Calculated properties

Compound; Space group; Functional; Magnetic moment per atom [μB/atom]
Y3Cu3Sb4; I-43d; r²SCAN; 0.00